Formula  Space group  Theory  Remark  Mixing energy relative to Zn2SeTe and Zn2SeS in the P2 structure [meV per atom]
Zn6Se3Te2S  P1  HSEsol  doubtful: it includes the strain energy of another functional's geometry  12.09